Calculated properties

With GGA-PBEsol, we obtain for RbLaTl2Br6 (space group R3) a calculated widest gap near the Fermi level of 3.427 eV and a calculated gap between filled and empty levels of 3.427 eV.